DFT results

Q: What does BEEF-vdW give for Nb2V4MoMn (Cmmm) (remark: doubtful: it includes the strain energy of another functional's geometry)?
A: The energy of mixing ΔE_mix (reference states: Nb6MoMn and V6MoMn, both in space group Cmmm) is 39.60 meV per atom.